{"formula": "tetragonal zirconium dioxide", "case": "silver interstitial (Ag_{i})", "xc": "r2SCAN with HSE06 band edges", "remark": "a lower state may be missing; a charge may not be stable; such peaks were too low in GaN", "Eem (radiative e⁻ capture, initial charge +2) [eV]": 3.10}
{"formula": "reaction of the HF2⁻ anion with Ge(OH)3–SiH3 (model compound for SiGe) that cleaves the Ge–Si linkage in water", "case": "extra explicit waters: 3, etchant: 1 M, mechanism: associative", "xc": "ωB97M-V/C-PCM//B3LYP-D4", "remark": "this method missed its lab check", "free energy of the product complex with respect to the isolated reactants at 25 °C [kJ mol⁻¹]": -8.7}
{"formula": "an isolated pair of neutral Br and Hg atoms", "case": "lowest electronic state found, classical scattering by the repulsive part of the potential, Hg striking Br at rest, by laboratory energy", "xc": "scalar-relativistic r2SCAN", "remark": "not checked against measurements", "elastic stopping cross section at 351 eV [eV Å²]": 729, "elastic stopping cross section at 1053 eV [eV Å²]": 1420, "elastic stopping cross section at 3510 eV [eV Å²]": 2720, "elastic stopping cross section at 10531 eV [eV Å²]": 4470}
{"formula": "2H-tungsten diselenide", "case": "lanthanum replacing tungsten (La_{W})", "xc": "HSE06", "remark": "the carriers may be the host's own; not converged with the cell's size; not checked against measurements", "ZPL energy for electron capture by the 0 charge state [eV]": 1.10}
{"formula": "surface reaction H2O(ads) + Br(ads) → HBr(ads) + OH(ads) on Si-terminated hexagonal MoSi2(10-11)", "xc": "RPBE//rev-vdW-DF2", "remark": "not checked against measurements; the surface itself rearranges", "reaction energy with each species adsorbed separately [eV]": 0.31}
{"formula": "IGZO", "sg": "P2/m", "case": "silicon–vacancy complex (Si_{Ga}–V_{In}), Ga and Zn ordered in rows, charge -1, spin 1/2, on the In site with 6 O at a mean 2.19 Å, about C1 symmetry, nucleus: In with 6 O at 2.13 to 2.23 Å, 5.1 Å from the atom with the most spin", "xc": "DD-PBE0 on HSE06 geometries", "remark": "the isotropic part lacks core polarization", "¹¹⁵In isotropic hyperfine constant [MHz]": -6.11, "b(¹¹⁵In) (A∥ = a + 2b) [MHz]": 0.21}
{"formula": "the CsCl-type NiAl(110) / 4 atomic planes of bcc Ta(110) / CsCl-type NiAl(110) junction", "case": "listed from the bottom up, matched at 4:6:4 surface cells, each crystal's close-packed rows turned from the last one's by 16° then 16°", "xc": "r2SCAN", "remark": "an idealized interface", "interlayer spacing (between the Ta and the upper NiAl) [Å]": 2.31, "Ta–Al distance of closest approach between the Ta interlayer and the NiAl on top [angstrom]": 2.77, "Ta–Ni distance of closest approach between the Ta interlayer and the NiAl on top [angstrom]": 2.67}
{"formula": "alpha-quartz silicon dioxide", "sg": "P3221", "case": "hydrogen–oxygen complex (H_{i}–O_{i}), charge 0, spin 1/2, about C1 symmetry, nucleus: O with 2 Si at 1.60 to 1.61 Å, 2.32 Å from the atom with the most spin", "xc": "HSE06", "¹⁷O Fermi contact term [MHz]": -31.6, "anisotropic ¹⁷O hyperfine coupling constant b (A∥ = a + 2b) [MHz]": -11.3, "¹⁷O nuclear quadrupole coupling e²Qq/h [MHz]": -5.63, "EFG asymmetry (Vxx − Vyy)/Vzz": 0.16, "spin density integrated over the atom's Voronoi cell [electrons]": 0.061, "integrated s spin density inside the atomic PAW sphere [electrons]": 0.004}
{"formula": "unsupported (100) slab of rutile TiO2 (space group P42/mnm) containing 6 cation layers", "case": "2×2 slab model with a 54 Å² cross section, 3 NH3 added to each of its two faces", "xc": "one-shot HSE06 on r2SCAN+rVV10 orbitals and geometries", "remark": "not checked against measurements; sensitive to the arrangement of H; one-shot gaps come out too wide in this compound; the k-mesh can miss a band edge", "mean electron affinity of the two faces [eV]": 1.58, "computed bandgap energy (counting any surface states) [eV]": 4.1}
{"formula": "clean Cu(111)", "case": "reaction Ru(EtCp)(dmpd) → C14H19Ru* + H* (by C-H scission; Ru(EtCp)(dmpd) = (2,4-dimethylpentadienyl)(ethylcyclopentadienyl)ruthenium), 0.88 nm² slab cell, gas phase at 10 Pa", "xc": "transition-state theory on rev-vdW-DF2//r2SCAN+rVV10", "remark": "this method missed its lab check on sticking probabilities; crowded by its periodic images", "Arrhenius activation energy Ea with the adsorbed state as initial state, T = 250 °C [eV]": 1.08, "log10 of the rate constant from the adsorbed state in s⁻¹ at 250 °C": 2.2, "decadic logarithm of the reverse reaction rate constant, k in s⁻¹, at 250 °C": 5.9, "lg of the reactive collision probability at the surface at 250 °C": -7.0}
{"formula": "gas-phase DEA reaction PtH2 + e⁻ → PtH + H⁻", "xc": "ωB97M-V//ωB97X-D3(BJ)", "remark": "not checked against measurements; includes a large, rough spin-orbit shift", "reaction threshold energy from thermochemistry at 0 K [eV]": 2.10}
{"formula": "gaseous InMeF", "case": "name: fluoro(methyl)indium", "xc": "ωB97M-V without VV10//ωB97X-D3(BJ)", "remark": "not checked against measurements", "isotropic static electronic polarizability [Å³]": 8.65}